Q: What does LDA give for rhombohedral H4 Hf4 I4 Se1 Te3 (space group #160) (remark: doubtful: it includes the strain energy of another functional's geometry)?
A: The energy of mixing from HfTeHI and HfSeHI in the R3m structure is 1.871 meV/atom.

Task: estimate the r2SCAN+D3(BJ)+SOC result for Hf4TeSe3H4I4 (space group R3m) (remark: doubtful: it includes the strain energy of another functional's geometry).
Answer: energy of mixing from HfTeHI and HfSeHI in the R3m structure 2.641 meV/atom